* rhombohedral Ti₃Hf₂CN₄ (R3m, rhombohedral), +1.5% shear strain between [0001] and [1-100]: SevenNet-l3i5 (machine-learned potential) elastic strain energy 1.179 meV atom⁻¹, σ_shear 2.377 GPa